First-principles data

formula & symmetry & functional & maximum local moment m_max [μB] & volume magnetization μ0M [T] & energy by which FM order is favored over the best competing order [meV per magnetic atom] \\
\hline
Cu₃GeSi₂O₉ & Pmma & r²SCAN+U & 0.74 & 0.00 & -9 \\